Q: What does harmonic transition-state theory on rev-vdW-DF2 give for SiH₂Cl₂* → SiHCl₂* + H* on Co/Si-terminated CoSi(100) with 1.9 (Cp) per nm² already adsorbed (1.56 nm² cell) (remark: this method missed its lab check on clean surfaces' barriers)?
A: The lg(k_fwd/s⁻¹) at 200 °C is 11.0, the lg(k_fwd/s⁻¹) at 300 °C is 11.4, the lg(k_fwd/s⁻¹) at 400 °C is 11.7, the log10 of the backward rate constant in site⁻¹ s⁻¹ at 300 °C and unit coverages is 10.6 and the common logarithm of the reaction probability per surface collision from the gas phase at 300 °C, layer blocking not included is 0.0.

Task: estimate the r²SCAN result for a nitrogen dangling bond with two Si neighbours and one Ga neighbour plus an added F atom, near the interface of Si₃N₄ grown on the polar faces of Al₀.₂₅Ga₀.₇₅N (1.3 Å into the amorphous Si3N4 from interface 1, the metal face, (0001), of Al0.25Ga0.75N against Si3N4) (remark: one site in one model; the site was built around H, so may be tight; a lower structure may be missing; the passivant doesn't stay bonded at the defect; the defect moves or rebonds away from this site; not checked against measurements).
Answer: passivation reaction energy relative to F₂ molecules, with the Fermi level at Al₀.₂₅Ga₀.₇₅N midgap (negative if exothermic) -2.28 eV and passivation energy using HF, liberating 1/2 H₂, negative when exothermic, with EF at gap centre of Al₀.₂₅Ga₀.₇₅N 0.53 eV

Task: estimate the r²SCAN molecular dynamics result for a primary Mo recoil in MoS₂ (molybdenum disulphide) (2H polytype, bonded to 6 S, 150-atom cell at 0 K, at r2SCAN+rVV10's lattice, kicked along [-0.32 1 -0.68 -0.47], 16° from pointing at a bonded neighbour, on a line that passes 0.7 Å from the S atom 2.3 Å ahead).
Answer: maximum kinetic energy of any atom other than the PKA at a recoil energy of 6.91 eV 2.2 eV, maximum kinetic energy of any atom other than the PKA at a recoil energy of 9.95 eV 3.5 eV, maximum kinetic energy of any atom other than the PKA at a recoil energy of 14.3 eV 5.5 eV, maximum kinetic energy of any atom other than the PKA at a recoil energy of 17.2 eV 6.8 eV, maximum kinetic energy of any atom other than the PKA at a recoil energy of 20.6 eV 8.4 eV and maximum kinetic energy of any atom other than the PKA at a recoil energy of 22.6 eV 9.4 eV

Q: What does r²SCAN+rVV10 give for the reaction La-O + H2 → La-H + H-O of one molecule with one La-O bond in La₂Si₂O₇ in the amorphous state (at one 2.36 Å bond picked for a low transition state and for a low product, with the attacked La bonded to 7 O, and the leaving O to 3 La at angles of 109° and 110° to the bond) (remark: not checked against measurements; a learned potential made the glass; the search is unsure in glasses with a metal)?
A: The pre-reaction complex (PRC) formation energy from the free gas molecule and the empty glass host is 0.01 eV.

Q: What does r²SCAN with HSE06 band edges give for Ba on Sc's site in cubic Sc2O3 (space group Ia-3) (on the 8a site with 6 O neighbours at a mean 2.12 Å) (remark: a further charge may be stable; this method missed its lab check)?
A: The most positive stable charge state is 1 e and the lowest stable net charge is -1 e.

Q: What does r²SCAN+rVV10 give for a surface O atom (bonded to Ru, and to Ti of the adsorbate; 0.8 Å above the adsorbate-free surface's top heavy atom) beside reacted TiBr4 (split into Br3Ti (on O and Ru) and Br (on Ru)) on (2×2)-O/Ru(0001) (0.25 ML, hcp hollow) (coverage 0.99 per nm²) (remark: other products may be lower)?
A: The internuclear distance of the oxygen-ruthenium bond is 2.04 Å and the distance from surface O to the bonded Ti atom of the adsorbate is 1.71 Å.

Task: estimate the r²SCAN ΔSCF on r²SCAN+rVV10 geometries result for an O atom (in C6H18N3O3Ti; bonded to O and C, and to Ti of the surface) of the adsorbed product of the step O-Ti(NMe2)3* + O3 → O-Ti(NMe2)2(NMeCH2-OOOH)* (earlier: Ti(NMe2)4 binds at O-H and loses NMe2 as HNMe2) on OH-terminated anatase TiO₂(001) (4.7 terminal OH nm⁻²) (coverage 0.78 per nm²) (remark: not checked against measurements; the real surface's full reconstruction is left out; the product may have lower forms; less sure, as electrons probably drifted into a level that the hole pulls down).
Answer: O 1s binding energy shift relative to O bonded to O in gas-phase O₃ -3.11 eV and core-hole relaxation part of ΔEB(O 1s) w.r.t. O bound to a neighbouring O in gas-phase O₃ -2.80 eV

Q: What does G0W0@ωB97X-D3(BJ)//ωB97X-D3(BJ) give for gaseous SeH(NEt2) (name: (diethylamido)hydridoselenium)?
A: The ionization energy of occupied level 13, counted from the highest, degenerate levels grouped is 19.1 eV.